Calculated properties

When La2MgPtO6 (R-3) (at 300 K) is calculated with r²SCAN, the lattice thermal conductivity is 1.8 W/(m K), the isotopically pure lattice thermal conductivity is 1.8 W/(m K), the lattice thermal conductivity in 100 nm grains is 1.7 W/(m K), the lattice thermal diffusivity is 0.66 mm²/s, the isochoric heat capacity is 2.66 MJ/(m³ K) and the heat capacity weighted anharmonic linewidth percent of frequency is 5.1.
When SrLaAl3O7 (#35) is calculated with r²SCAN, the energy above hull is 2 meV/atom, the cohesive energy is 6.48 eV/atom and the density is 4.27 g/cm³.
When TlAsF6 (R-3) is calculated with r²SCAN, the vibrational free energy (50 K) is 55 meV/atom, the vibrational free energy (100 K) is 50 meV/atom, the vibrational free energy (200 K) is 31 meV/atom, the vibrational free energy (298 K) is 4 meV/atom, the vibrational free energy (600 K) is -115 meV/atom and the vibrational free energy (1000 K) is -329 meV/atom.
We ran r²SCAN on Hf3ZrO8 (#121) and found that its Frohlich binding (hole) is 240 meV and its Frohlich binding (electron) is 182 meV.